[PET-OMAD-S (machine-learned potential)] Ag3 Li3 Sn2 [Pmm2, No. 25], under biaxial strain of -1% in the (001) plane: strain energy per atom = 1.622 meV per atom, direction-averaged in-plane stress σ_ip (positive for tension) = -1.301 GPa
[PBEsol+D3] ordered Cd0.6Hg0.4S0.6Se0.4 [R3m, No. 160], under biaxial strain of -0.5% in the (0001) plane: strain energy per atom = 0.438 meV per atom, direction-averaged in-plane stress σ_ip (positive for tension) = -0.492 GPa
[PET-OMat-S (machine-learned potential)] ordered CoSi0.25Ge0.75 [R3, No. 146], under biaxial strain of +1% in the (0001) plane: strain energy per atom = 2.351 meV per atom, direction-averaged in-plane stress σ_ip (positive for tension) = 3.090 GPa
[r²SCAN] Ge4 Hf1 N8 Si1 [R3m, No. 160], +1.6% (10-10) biaxial strain, out-of-plane dimension fixed: strain energy per atom = 8.698 meV per atom, direction-averaged in-plane stress σ_ip (positive for tension) = 8.698 GPa
[MACE-MPA-0 (machine-learned potential)] orthorhombic PtSi [Pnma, No. 62], under biaxial strain of -2.25% in the (010) plane: strain energy per atom = 12.13 meV per atom, direction-averaged in-plane stress σ_ip (positive for tension) = -5.713 GPa
[AM05] Al1 Cu1 Te2 [P3m1, No. 156], under biaxial strain of -3% in the (0001) plane: strain energy per atom = 17.54 meV per atom, direction-averaged in-plane stress σ_ip (positive for tension) = -3.514 GPa
[revPBE+D3(BJ)] CaTl2Si2 [P4mm], -1% biaxial strain in the (110) plane: strain energy per atom = 1.234 meV per atom, direction-averaged in-plane stress σ_ip (positive for tension) = -0.704 GPa
[GGA-PBEsol] KLaSn2O6 [P4/mmm], +6.75% shear strain between [110] and [001]: strain energy per atom = 14.73 meV per atom, σ_shear = 5.314 GPa